{"formula": "Na₃₂Mn₇NbO₃₂", "sg": "P1", "xc": "r2SCAN+U", "remark": "the magnetic order is undecided", "largest site-resolved magnetic moment [Bohr magnetons]": 3.12, "Js [T]": 0.26, "E(lowest non-FM order) − E(FM) [meV per magnetic atom]": 1}
{"formula": "Sr₈Mn₁₅CdSb₁₆", "sg": "Cm", "xc": "r2SCAN+rVV10", "largest site-resolved magnetic moment [Bohr magnetons]": 4.30, "Js [T]": 0.05, "E(lowest non-FM order) − E(FM) [meV per magnetic atom]": -216}
{"formula": "Mn₂FeSn₃", "sg": "Cmmm", "xc": "DFT (r2SCAN)", "largest site-resolved magnetic moment [Bohr magnetons]": 3.32, "Js [T]": 0.00, "Fermi-level spin polarization magnitude [%]": 0.00, "E(lowest non-FM order) − E(FM) [meV per magnetic atom]": -8}
{"formula": "Ti₁₅WO₃₂", "sg": "P4̄m2", "xc": "r2SCANh", "remark": "the magnetic order is undecided", "largest site-resolved magnetic moment [Bohr magnetons]": 0.30, "Js [T]": 0.03}
{"formula": "Sr3SnV12O32", "sg": "Cm", "xc": "r2SCAN+U", "remark": "the magnetic order is undecided", "largest site-resolved magnetic moment [Bohr magnetons]": 0.77, "Js [T]": 0.07, "E(lowest non-FM order) − E(FM) [meV per magnetic atom]": 0.0}
{"formula": "Li₆UPd₁₂", "sg": "R3̄", "xc": "DFT (r2SCAN)", "remark": "the magnetic order is undecided", "largest site-resolved magnetic moment [Bohr magnetons]": 1.15, "Js [T]": 0.00, "Fermi-level spin polarization magnitude [%]": 0.00, "E(lowest non-FM order) − E(FM) [meV per magnetic atom]": -3}
{"formula": "Cu₂MoBr₆", "sg": "C2/m", "xc": "r2SCAN+rVV10", "largest site-resolved magnetic moment [Bohr magnetons]": 2.08, "Js [T]": 0.00, "Fermi-level spin polarization magnitude [%]": 0.00, "E(lowest non-FM order) − E(FM) [meV per magnetic atom]": -17}
{"formula": "Ti5VC3", "sg": "C2/m", "xc": "DFT (r2SCAN)", "remark": "the magnetic order is undecided", "largest site-resolved magnetic moment [Bohr magnetons]": 0.07, "Js [T]": 0.03, "Fermi-level spin polarization magnitude [%]": 29}
{"formula": "Ni3Se8", "sg": "R-3", "xc": "OFR2", "largest site-resolved magnetic moment [Bohr magnetons]": 0.57, "Js [T]": 0.04, "Fermi-level spin polarization magnitude [%]": 28, "E(lowest non-FM order) − E(FM) [meV per magnetic atom]": -13}
{"formula": "K₂VS₂F", "sg": "P3̄m1", "xc": "DFT (r2SCAN)", "remark": "the magnetic order is undecided", "largest site-resolved magnetic moment [Bohr magnetons]": 1.80, "Js [T]": 0.19, "E(lowest non-FM order) − E(FM) [meV per magnetic atom]": 0.0}
{"formula": "Mn₂FeCo", "sg": "F4̄3m", "xc": "DFT (r2SCAN)", "remark": "the magnetic order is undecided", "largest site-resolved magnetic moment [Bohr magnetons]": 3.60, "Js [T]": 1.00, "Fermi-level spin polarization magnitude [%]": 26, "E(lowest non-FM order) − E(FM) [meV per magnetic atom]": -28}
{"formula": "Sr₇Cu₁₆TiO₂₄", "sg": "Cm", "xc": "DFT (r2SCAN)", "remark": "the magnetic order is undecided", "largest site-resolved magnetic moment [Bohr magnetons]": 0.51, "Js [T]": 0.00}
{"formula": "LiMnVO4", "sg": "Cmcm", "xc": "hybrid DFT (HSE06)", "largest site-resolved magnetic moment [Bohr magnetons]": 4.23, "Js [T]": 0.00, "E(lowest non-FM order) − E(FM) [meV per magnetic atom]": -16}
{"formula": "Y4As3", "sg": "I-43d", "xc": "DFT (r2SCAN)", "largest site-resolved magnetic moment [Bohr magnetons]": 0.22, "Js [T]": 0.15, "Fermi-level spin polarization magnitude [%]": 27, "E(lowest non-FM order) − E(FM) [meV per magnetic atom]": 5}
{"formula": "La₂FeCrO₆", "sg": "P2₁/c", "xc": "hybrid DFT (HSE06)", "largest site-resolved magnetic moment [Bohr magnetons]": 4.02, "Js [T]": 0.20, "E(lowest non-FM order) − E(FM) [meV per magnetic atom]": -16}
{"formula": "Zn₇Ni₈FeO₁₆", "sg": "R3̄m", "xc": "r2SCAN+U", "largest site-resolved magnetic moment [Bohr magnetons]": 3.44, "Js [T]": 0.00, "E(lowest non-FM order) − E(FM) [meV per magnetic atom]": -21}
{"formula": "Lu₁₇Al₆WO₃₆", "sg": "P1", "xc": "DFT (r2SCAN)", "remark": "the magnetic order is undecided", "largest site-resolved magnetic moment [Bohr magnetons]": 1.41, "Js [T]": 0.05, "E(lowest non-FM order) − E(FM) [meV per magnetic atom]": 0.0}
{"formula": "BaLa2Fe2O7", "sg": "I4/mmm", "xc": "DFT (r2SCAN)", "largest site-resolved magnetic moment [Bohr magnetons]": 3.72, "Js [T]": 0.00, "E(lowest non-FM order) − E(FM) [meV per magnetic atom]": -339}
{"formula": "V₂SiO₅", "sg": "Fddd", "xc": "r2SCAN+U", "largest site-resolved magnetic moment [Bohr magnetons]": 1.48, "Js [T]": 0.00, "E(lowest non-FM order) − E(FM) [meV per magnetic atom]": -101}
{"formula": "Mg₄Zr₃", "sg": "I4/mmm", "xc": "r2SCAN+rVV10", "remark": "the magnetic order is undecided", "largest site-resolved magnetic moment [Bohr magnetons]": 0.54, "Js [T]": 0.07, "Fermi-level spin polarization magnitude [%]": 2, "E(lowest non-FM order) − E(FM) [meV per magnetic atom]": 2}
{"formula": "Zn₈Ga₁₅WO₃₂", "sg": "R3̄m", "xc": "r2SCANh", "remark": "the magnetic order is undecided", "largest site-resolved magnetic moment [Bohr magnetons]": 1.44, "Js [T]": 0.06}
{"formula": "Hf₂CoPd", "sg": "Fm3̄m", "xc": "DFT (r2SCAN)", "remark": "the magnetic order is undecided", "largest site-resolved magnetic moment [Bohr magnetons]": 1.50, "Js [T]": 0.11, "Fermi-level spin polarization magnitude [%]": 7, "E(lowest non-FM order) − E(FM) [meV per magnetic atom]": 3}
{"formula": "Cu₁₆Mg₈Ge₇IrTe₃₂", "sg": "C2", "xc": "r2SCAN+rVV10", "largest site-resolved magnetic moment [Bohr magnetons]": 0.30, "Js [T]": 0.00, "E(lowest non-FM order) − E(FM) [meV per magnetic atom]": -3}
{"formula": "L12 La₃In", "xc": "DFT (r2SCAN)", "remark": "the magnetic order is undecided", "largest site-resolved magnetic moment [Bohr magnetons]": 0.21, "Js [T]": 0.08, "Fermi-level spin polarization magnitude [%]": 16, "E(lowest non-FM order) − E(FM) [meV per magnetic atom]": 1}